First-principles data

The (001) surface of Al2SbP [I-42d] (ending in half a plane of Al over SbP, from the bulk band edges) was studied in r²SCAN+rVV10, where its E_vac − E_CBM equals 4.2 eV.
Argon interstitial migration in α-quartz germanium dioxide (net charge 0) was studied in HSE, where its migration energy barrier along the [0 0 1] direction equals 0.23 eV.
A cesium-site vacancy in CsAgHfTe3 [P21/m, no. 11] (under the most favorable growth conditions for the defect) was studied in r²SCAN+rVV10 with HSE06 band edges, where its formation energy with the Fermi level at midgap equals 0.04 eV.
Within r²SCAN with HSE06 band edges, interstitial H in As2O5 [P41212] (in equilibrium with the phases into which the crystal would decompose) (remark: further charges may be stable) is found to have a formation energy with the Fermi level at midgap of 0.07 eV.
Within r²SCAN+rVV10, AuInSe2 [P-1, no. 2] is found to have a distance between the nearest gold and selenium atoms of 2.45 Å and a distance between the nearest indium and selenium atoms of 2.60 Å.
B on Ga's site next to interstitial H in zinc-blende GaAs [F-43m] was studied in r²SCAN, where its charge-state transition level (+/0) referenced to the VBM equals 0.21 eV and its charge-state transition level (0/−) referenced to the VBM equals 0.38 eV.
Fluorine at the oxygen position in zircon-type scandium arsenate [I41/amd, no. 141] was studied in r²SCAN with HSE06 band edges, where its PL FWHM (300 K, hole capture, initial charge -1) equals 0.74 eV.
a (001)-oriented Li2Cu2TeO6 surface [C2/m, no. 12] (terminated by half a plane of Li over 2 O, pattern: 2 of 2 that end so) was studied in r²SCAN, where its surface relaxation Δz of the outer Li atoms (relative to the slab center, outward positive) equals -0.39 Å.
Within r²SCAN with HSE06 band edges, sulfur on the gallium site in Ag2GaBS4 [I-4, no. 82] (under the most favorable growth conditions for the defect) is found to have a formation energy with the Fermi level at midgap of 1.78 eV.
Nb5S2 [I4/mmm, no. 139] was studied in r²SCAN+rVV10, where its formation enthalpy equals -0.7 eV atom⁻¹.
Within HSE, a (110)-oriented ordered Ga0.875Al0.125As surface [F-43m, no. 216] (terminated by Ga3AlAs4 over Ga4As4, from the bulk band edges) is found to have an E_vac − E_CBM of 3.9 eV.
Within HSE, a (10-10)-oriented Ba3Zr2TiO9 surface [P-3m1, no. 164] (terminated by half a plane of O over BaTiO, from the bulk band edges) is found to have an IP of 6.8 eV.
Within r²SCAN with HSE06 band edges, neodymium at the strontium position in tristrontium tungstate (Sr3WO6) [R-3, no. 148] (remark: further charges may be stable) is found to have a zero-phonon line for hole capture in charge state 0 of 3.75 eV, a Franck–Condon relaxation energy on hole trapping by the 0 charge state of 0.93 eV, a ⟨ħω⟩ (h⁺ capture, initial q = 0) of 78 meV, a lower bound on the Huang–Rhys factor S for hole capture in charge state 0 of 12.0, a classical NMP hole-capture barrier (initial charge state 0) of 2.12 eV and a peak emission energy E_em for hole capture at charge 0 (if radiative) of 2.81 eV.
a (001)-oriented double perovskite strontium copper tungstate surface (terminated by half a plane of Sr over O, from the bulk band edges) was studied in r²SCAN, where its E_vac − E_CBM equals 1.9 eV.
A (011) slab of silver ditungstate (Ag2W2O7) [P-1, no. 2] (terminated by Ag over O, from the bulk band edges) was studied in r²SCAN, where its IP equals 5.5 eV.
Within r²SCAN+rVV10 with HSE06 band edges, Sr vacancy in Sr2MgBiSb [Cmc21] (site 4a at 0 0.03 0, in the growth that favours it most) is found to have a formation energy at the VBM for charge state +2 of 2.59 eV, a formation energy at the VBM for charge state 0 of 2.43 eV, a formation energy at the VBM for charge state -1 of 2.45 eV and a formation energy at the VBM for charge state -2 of 2.55 eV.
TlOBr [Pmmn, no. 59] was studied in r²SCAN+rVV10, where its formation enthalpy equals -0.7 eV atom⁻¹.
Within r²SCAN, a (001)-oriented Ba4Ru3O10 surface [Cmce, no. 64] (terminated by half a plane of O over RuO2) is found to have a surface relaxation Δz of the outer O atoms (relative to the slab center, outward positive) of -0.23 Å.
Lithium at the strontium position in strontium nitride fluoride (Sr2NF) [Fd-3m, no. 227] was studied in r²SCAN with HSE06 band edges (remark: further charges may be stable), where its FWHM at 300 K of the luminescence from electron capture by a centre of charge 0 equals 0.45 eV.
Within r²SCAN+rVV10, a randomly mixed alloy of InxGa1−xSe (x = 0.5) [P-6m2, no. 187] is found to have a volume per atom of 27 Å^3/atom.
Within r²SCAN, silicon at the gallium position neighboring an oxygen-site vacancy in monoclinic gallium oxide (remark: Si_Ga–v_O(+3) has rearranged away from the named sites) is found to have a binding energy E_b for (Si_Ga–V_O)^3+ from Si_Ga^+ + V_O^2+ (energy released on pairing) of -0.53 eV.
a (110)-oriented DyCr4Al8 surface [I4/mmm, no. 139] (terminated by half a plane of Cr over 2 Al) was studied in r²SCAN, where its surface relaxation Δz of the outer Cr atoms (relative to the slab center, outward positive) equals -0.11 Å.
Cobalt at the magnesium position in ordered Mg0.5Cd0.5SiP2 [I-4, no. 82] (under the most favorable growth conditions for the defect) was studied in r²SCAN with HSE06 band edges, where its formation energy at the VBM for charge state +3 equals 1.78 eV, its formation energy at the VBM for charge state +2 equals 1.47 eV, its formation energy at the VBM for charge state +1 equals 1.01 eV, its formation energy at the VBM for charge state 0 equals 1.27 eV, its formation energy at the VBM for charge state -1 equals 2.85 eV and its formation energy at the VBM for charge state -2 equals 5.63 eV.
Within DD-RSH-CAM, a selenium-site vacancy in Ca2Bi2Se5 [P-3m1, no. 164] (2d (1/3, 2/3, z) with z = 0.41) (remark: further charges may be stable) is found to have a charge-state transition level (2+/0) referenced to the VBM of 0.96 eV, a charge-state transition level (2+/0) under the CBM of 0.57 eV, a charge-state transition level (0/2−) referenced to the VBM of 1.48 eV and a charge-state transition level (0/2−) under the CBM of 0.05 eV.